Calculated properties

When thermal ALD of Mo5Si3 on Si-terminated Mo5Si3(110) from Mo((CH3)3CN)2(N(CH3)2)2, then Si2Cl6, then H2 (doses: 10 Pa for 2 s then 100 Pa for 10 s then 100 Pa for 10 s, with 5 s purges) is calculated with a mean-field microkinetic model on rev-vdW-DF2 (worse than guessing on published processes) (remark: this model missed its lab check; growth from the precursor alone may be false; the model has no sink for the precursor's carbon, so any that stays limits growth; saturation is unsure, as dense layers rebuild the surface; no growth of Mo5Si3, with solid Si3N4 favoured; that may be false, as this functional puts deposition too far uphill), the net Mo growth per cycle at 300 °C is 0.00 atoms/nm², the net Si growth per cycle at 300 °C is 0.00 atoms/nm², the net Mo growth per cycle at 400 °C is 0.015 atoms/nm² and the net Si growth per cycle at 400 °C is 0.00 atoms/nm². We ran a mean-field microkinetic model on RPBE//rev-vdW-DF2 (worse than guessing on published processes) on thermal ALD of MoSi2 on Mo/Si-terminated tetragonal MoSi2(110) from Mo((CH3)3CN)2(N(CH3)2)2, then SiH3Cl (doses: 10 Pa for 2 s then 100 Pa for 10 s, with 5 s purges) (remark: this model missed its lab check; growth from the precursor alone may be false; the model has no sink for the precursor's carbon, so any that stays limits growth; saturation is unsure, as dense layers rebuild the surface; no growth of MoSi2; that may be false, as this functional puts deposition too far uphill) and found that its net Mo growth per cycle at 400 °C is 0.00 atoms/nm² and its net Si growth per cycle at 400 °C is 0.00 atoms/nm².